DFT-PBE run on ZrSnS2Se2, two-dimensional crystal finished: ionization potential = 6.22 eV
HSE06@PBE run on dibismuth tritelluride, two-dimensional crystal, in-plane strain: -1%, biaxial finished: ionization potential = 5.63 eV
HSE06@PBE run on GST-124, two-dimensional crystal (remark: doubtful: the step to a band edge, which was taken from another method's bands, may not hold here) finished: ionization potential = 5.04 eV
WC run on SnSSe, two-dimensional crystal (remark: doubtful) finished: ionization potential = 6.18 eV